DFT results

Crystal  Symmetry  Case  measured  Method  Remark  Result
Zn$_{3}$Hg$_{3}$S$_{4}$Te$_{2}$  Cm  -  -  vdW-DF-C09  doubtful: it includes the strain energy of another functional's geometry  ΔE$_{f}$ -0.42 eV/atom
ZrS$_{2}$I$_{2}$  C2/m  neutral zirconium-on-sulfur antisite (site 1 of 2), 30-atom cell, from the pure elements  -  r2SCAN  doubtful: it includes the strain energy of another functional's geometry  defect formation energy 0.94 eV
(100)-oriented Sn$_{2}$Cu surface  Pnma  5.3 Å film  -  r2SCAN  -  work function Φ 4.24 eV
W$_{2}$TaHfSi$_{2}$  Fmm2  -  -  PET-MAD-S 1.6 (machine-learned potential)  -  bulk elastic modulus 205 GPa
RbAu2AsS4  I222  (010) surface, 11.8 Å film  -  HISS  -  CBM depth below vacuum 3.50 eV
rutile MgF2  P42/mnm  -  band gap = 12.0 eV  LDA (VWN)  -  computed min. direct gap 6.724 eV
ZnRu$_{2}$La$_{5}$  Fmmm  barium atom occupying a lanthanum lattice site (3-fold site), 1 in 20  -  PBEsol  -  DOS within ~0.4 eV of E$_{F}$ 0.940 states/eV per atom
(010)-oriented RuYSi surface  Pnma  6.4 Å film  -  r2SCAN  -  work function Φ 3.69 eV